N on Te's site in ZnAl2Te4 in I-4 was studied in r²SCAN+rVV10 with HSE06 band edges (remark: further charges may be stable), where its (0/−) acceptor level above the valence band equals 0.47 eV and its (0/−) acceptor level below the conduction band equals 1.98 eV.
Ta on Sn's site next to a vacancy of Sn in rutile SnO2 in P42/mnm was studied in PBE0 (remark: Ta_Sn–v_Sn can rearrange into a lower defect), where its (2−/3−) triple acceptor level above the valence band equals 2.59 eV.
Within r²SCAN+U+rVV10, the (10-11) surface of CsNiI3 in P63/mmc (ending in half a plane of I over CsI, from the bulk band edges) is found to have an ionisation energy of 6.0 eV.
The (101) surface of NdRu2P2 in I4/mmm (ending in P over Ru) was studied in DFT (r2SCAN), where its workfunction equals 4.8 eV.